## step in which adsorbed CHC and adsorbed O react to give adsorbed C2 and adsorbed OH on Ru(10-11)
rev-vdW-DF2 results
remark: this method missed its lab check
E_a relative to separately adsorbed reactants: 1.59 eV

## step in which adsorbed CHNC(CH3)NC and adsorbed O react to give adsorbed CNC(CH3)NC and adsorbed OH on Rh(111)
r²SCAN+rVV10//rev-vdW-DF2 results
remark: the same calculation in rev-vdW-DF2 missed its lab check; the slab's lower magnetic state isn't used
E_a relative to separately adsorbed reactants: 1.52 eV

## HF(a) + O(a) → OH(a) + F(a) on Ir(111)
optB88-vdW//rev-vdW-DF2 results
remark: the same calculation in rev-vdW-DF2 missed its lab check; the top lies below the separated reactants or products
E_a relative to separately adsorbed reactants: 0.12 eV

## step in which adsorbed H2O and adsorbed Br react to give adsorbed HBr and adsorbed OH on Mo(111)
r²SCAN+rVV10//rev-vdW-DF2 results
remark: the same calculation in rev-vdW-DF2 missed its lab check; the saddle is mainly another motion than the bond's breaking
E_a relative to separately adsorbed reactants: 1.67 eV